Within HSE12, a (010) slab of Ge1 Nb2 Ni2 Si1 [Pmc21, #26] (14.2 Å film) (remark: doubtful: it includes the strain energy of another functional's geometry) is found to have a surface formation energy of 2.71 J/m2.

Within PBEsol, a (100) slab of Hg1 Te5 Zn4 [Imm2, #44] (8.7 Å film) is found to have a surface formation energy of 0.29 J/m2.

A (110) slab of Co1 Pt1 [P4/nmm, #129] (7.6 Å film) was studied in MEAM (force field), where its surface formation energy equals 2.23 J/m2.

The (11-20) surface of La3ZnN [R-3c] (14.1 Å film) was studied in HSE06 (remark: doubtful: it includes the strain energy of another functional's geometry), where its surface formation energy equals 0.98 J/m2.

Within MACE-MPA-0 (machine-learned potential), the (100) surface of BaIr2GaSn [P4/nmm] (4.4 Å film) is found to have a surface formation energy of 0.73 J/m2.

Within MACE-MPA-0 (machine-learned potential), the (11-20) surface of WMoCrC3 [P3m1] (7.1 Å film) is found to have a surface formation energy of 3.21 J/m2.

Within SCAN, a (11-20) slab of Al5 P2 Sb3 [R3m, #160] (8.3 Å film) (remark: doubtful: it includes the strain energy of another functional's geometry) is found to have a surface formation energy of 0.64 J/m2.

Within PBEsol, a (11-20) slab of C1 Ga1 Zr2 [R3m, #160] (6.6 Å film) is found to have a surface formation energy of 2.00 J/m2.

A (101) slab of Cu4 Ru1 Y5 [P4/mmm, #123] (10.0 Å film) was studied in rev-vdW-DF2 (remark: doubtful: it includes the strain energy of another functional's geometry), where its surface formation energy equals 1.60 J/m2.

Within LDA, a (010) slab of Mg1 Pd2 [Pnma, #62] (8.2 Å film) (remark: doubtful: it includes the strain energy of another functional's geometry) is found to have a surface formation energy of 1.75 J/m2.

A (110) slab of La2 O1 Se2 [Cmc21, #36] (8.0 Å film) was studied in PBEsol+D3(BJ) (remark: doubtful: it includes the strain energy of another functional's geometry), where its surface formation energy equals 1.39 J/m2.

Within r2SCAN+SOC, a (110) slab of In1 Mg1 Rh1 Zr1 [F-43m, #216] (11.6 Å film) is found to have a surface formation energy of 1.50 J/m2.

Within LDA, a (101) slab of Mo1 V1 [P4/nmm, #129] (10.9 Å film) (remark: doubtful: it includes the strain energy of another functional's geometry) is found to have a surface formation energy of 3.32 J/m2.

A (10-10) slab of Ga4 Pt1 Ru3 [R-3m, #166] (6.1 Å film) was studied in GAM (remark: doubtful: it includes the strain energy of another functional's geometry), where its surface formation energy equals 2.25 J/m2.

A (110) slab of In3 Pt1 Sc4 [P4/mmm, #123] (9.1 Å film) was studied in PBEsol, where its surface formation energy equals 1.12 J/m2.

A (010) slab of Ba2 Sn1 Zn1 [P21/m, #11] (9.6 Å film) was studied in PET-OMat-S (machine-learned potential), where its surface formation energy equals 0.44 J/m2.

Within HSE06, a (001) slab of Mo8 Nb1 W2 [C2/m, #12] (11.9 Å film) (remark: doubtful: it includes the strain energy of another functional's geometry) is found to have a surface formation energy of 3.66 J/m2.

Within HSE06, a (100) slab of La4 Pt4 Sr1 [I4/m, #87] (4.8 Å film) (remark: doubtful: it includes the strain energy of another functional's geometry) is found to have a surface formation energy of 0.67 J/m2.

A (0001) slab of Mg2 Pt1 Sn1 [P63/mmc, #194] (16.9 Å film) was studied in LDA (remark: doubtful: it includes the strain energy of another functional's geometry), where its surface formation energy equals 1.02 J/m2.

A (010) slab of Cd5 S2 Se2 Te1 [Cm, #8] (4.3 Å film) was studied in r2SCAN, where its surface formation energy equals 0.30 J/m2.

The (11-20) surface of CrIr2Pd [R-3m] (5.4 Å film) was studied in PET-OMat-S (machine-learned potential), where its surface formation energy equals 2.48 J/m2.

A (001) slab of Ba1 Ni1 Sb1 [P213, #198] (10.2 Å film) was studied in MACE-MPA-0 (machine-learned potential), where its surface formation energy equals 0.59 J/m2.

Within SG4, a (100) slab of Hg1 S2 Te1 Zn2 [Imm2, #44] (8.0 Å film) (remark: doubtful: it includes the strain energy of another functional's geometry) is found to have a surface formation energy of 0.22 J/m2.

Within HISS, a (001) slab of AmI2 (americium diiodide) [P21/c, #14] (11.4 Å film) (remark: doubtful: it includes the strain energy of another functional's geometry) is found to have a surface formation energy of 0.29 J/m2.